crystal, space group, case, functional, result
cubic SrTiO3, -, substitutional erbium impurity at the strontium site (Er_Sr), DD-RSH-CAM, nearest-neighbor Er-O distance (charge state +1) 2.34 angstrom; displacement of Er from the lattice site in charge state +1 0.39 angstrom
Aurivillius-phase SrBi2Ta2O9, "Cmc21, No. 36", substitutional erbium impurity at the bismuth site (Er_Bi), hybrid DFT (HSE06), nearest-neighbor Er-O distance (charge state 0) 2.18 angstrom; displacement of Er from the lattice site in charge state 0 0.12 angstrom